First-principles data

We ran SOGGA11 on Ag2 Al1 (C2/c) and found that its ΔE_f is -0.1 eV/atom.

We ran rVV10 on Ga1 Se3 Sn1 (P-31m) ((0001) in-plane biaxial strain of +1.5%) (remark: without LO-TO splitting) and found that its ω_max(Γ) is 208 1/cm.

We ran r2SCAN+rVV10+SOC on ordered WSe1.25Te0.75 (P3m1) and found that its cell volume per atom is 22 Å³ per atom.

When Cl3 H4 N1 Sn1 (R3) is calculated with r2SCAN, the lowest q = 0 optical phonon frequency ν_opt (minus sign if imaginary) is 43.82 1/cm.

We ran r2SCAN on Cd7 Se5 Te2 (R3m) and found that its hole effective mass (harmonic mean over directions) is 0.325 m_0.

We ran r2SCAN+D3(BJ) on F2 H4 P2 Sn1 (C2/m) ((001) in-plane biaxial strain of -1%) and found that its a-axis length is 12.16 Å, its length of lattice vector b is 3.959 Å, its unit-cell edge length c is 5.482 Å, its theoretical density is 2.904 g/cm³, its mean nearest-neighbour (NN) spacing is 1.609 Å and its minimum first-shell distance around H is 1.405 Å.

We ran PBEsol on As1 Ba3 Br3 (Pm-3m) and found that its hole effective mass (harmonic mean over directions) is 0.307 m_0, its G_VRH is 15.69 GPa, its VRH Young's modulus is 39.82 GPa, its elastic stiffness c11 is 70.96 GPa and its elastic stiffness c12 is 7.64 GPa.

We ran r2SCAN on Co1 Si2 (I4/mcm) and found that its density of states within about 0.2 eV of the Fermi energy is 0.320 states/eV per atom.